Simulation summary

Ga2Ru2Sc (P4/mbm, tetragonal) was studied in r2SCAN meta-GGA, where its lattice constant a equals 7.074 Å and its lattice constant c equals 3.023 Å.
the NiBa2Ge (11-20) surface (R3m, rhombohedral) (4.3-Å-thick slab) was studied in r2SCAN meta-GGA, where its surface energy equals 0.53 J/m².
The point defect V_{Br}^× (next to 1 Cu) in ZrCuBr6 (C2, monoclinic) (32 atoms per supercell) was studied in HSE06+D3(BJ), where its calculated widest gap near the Fermi level equals 1.580 eV, its net spin moment of the cell equals 3 μB and its largest spin moment on one atom equals 0.544 μB.
Within GAM, the (10-10) surface of SrPd2Al (P63/mmc) (3.8 Å film) is found to have a calculated band gap of 0.00 eV.